Formula & Symmetry & Method & Volume [Å³ per atom] \\
\hline
Cr2InCaO8 & #119 & r2SCAN+U & 13 \\
Rh2ZrAl & I4/mmm & r2SCAN meta-GGA & 16 \\
CrMn2Tl3S6 & #12 & r2SCAN meta-GGA & 21 \\
Pu3CrRb2O12 & #12 & r2SCAN meta-GGA & 17 \\
InCu3Ba2Ge4 & #115 & r2SCAN meta-GGA & 21 \\
C16H15CdClN2O2S & P-1 & r2SCAN+rVV10 & 11 \\
Mn2LaSrO6 & #44 & r2SCAN+U & 12 \\
Al2BaP2 & #11 & r2SCAN meta-GGA & 24 \\
elpasolite YbKCs2F6 & - & r2SCAN meta-GGA & 21 \\
Cu3Y5 & #123 & r2SCAN meta-GGA & 24 \\
KSbO3-type Ir3Bi3O11 & - & r2SCAN meta-GGA & 12 \\
Al2GaPtSr & #107 & r2SCAN meta-GGA & 20 \\